Q: What does HSE06 hybrid DFT give for V₄CuTe₈ [#216]?
A: The magnetic moment is 0.54 μB per atom.

Task: estimate the r2SCAN meta-GGA result for Lu₂W₃O₁₂ (lutetium tungstate) [#15].
Answer: density 8.160 g/cm³, mean distance to the nearest neighbour 1.859 Å, lattice constant a 7.528 Å, lattice constant b 11.18 Å, lattice constant c 11.18 Å and mean distance from Lu to its 8 nearest neighbours 2.326 Å

Task: estimate the vdW-DF result for a Hf substitutional on Sc in CaScZn₄ [#216] (1/4 substitution) (remark: doubtful: it includes the strain energy of another functional's geometry).
Answer: substitution energy 0.91 eV

Task: estimate the HLE17 result for Ga₅Al₃P₅As₃ [#6].
Answer: calculated widest gap near the Fermi level 1.253 eV and calculated gap between filled and empty levels 1.253 eV

Q: What does r2SCAN meta-GGA give for a Cl substitutional on S in 2H-niobium disulfide (1/16 substitution) (remark: doubtful: the cells may differ in a second way, such as a distortion that only some of them made, so their differences needn't come from the stated change)?
A: The density of states within about 0.4 eV of the Fermi level is 0.556 states/eV per atom.

Task: estimate the HSE06 hybrid DFT result for MoGeSi(110) surface [#123] (d_slab = 4.6 Å) (remark: doubtful: it includes the strain energy of another functional's geometry).
Answer: surface energy 2.14 J/m²

Q: What does r2SCAN+rVV10 give for the neutral Li interstitial in Mn₂CrGeS₆ [#146] (supercell of 30 atoms)?
A: The density of states within about 0.4 eV of the Fermi level is 0.298 states/eV per atom, the spin polarisation near the Fermi level is 54.41 %, the net spin moment of the cell is 31.87 μB and the largest spin moment on one atom is 4.059 μB.

Q: What does TM give for Ca₂NiAgC [#123]?
A: The density of states within about 0.4 eV of the Fermi level is 0.394 states/eV per atom.